Simulation summary

1. Mn2NaRb3Cl8 (P-3m1): r²SCAN+U+rVV10 formation energy -1.9 eV/atom
2. SnInY2 (P4/mmm): DFT (r2SCAN) mean Bader basin volume (Y) 18.7 Å³, mean Bader basin volume (In) 32.3 Å³, mean Bader basin volume (Sn) 36.1 Å³